DFT results

At the transition-state theory on rev-vdW-DF2//r²SCAN+rVV10 level, the reaction GeH4(g) → GeH3* + H* (dissociative adsorption; GeH3 goes to the In atom and H to the N atom) at two bonded surface atoms (bare In and bare N) on clean InN(10-10) (1.61 nm² cell) (remark: r2SCAN+rVV10 missed its lab check on barriers; the saddle may be that of another motion) shows a log10 of the rate of crossing the barrier in s⁻¹ (from the gas at 1 Torr, per free site, 400 °C) of 4.3, a log10 of the rate of crossing the barrier in s⁻¹ (from the gas at 1 Torr, per free site, 550 °C) of 4.1, a log10 of the rate of crossing the barrier in s⁻¹ (from the gas at 1 Torr, per free site, 700 °C) of 4.0, a log10 of the rate constant of crossing the barrier in s⁻¹ (from an intermediate, 400 °C) of 3.5, a log10 of the rate constant of crossing the barrier in s⁻¹ (from an intermediate, 550 °C) of 5.2 and a log10 of the rate constant of crossing the barrier in s⁻¹ (from an intermediate, 700 °C) of 6.4.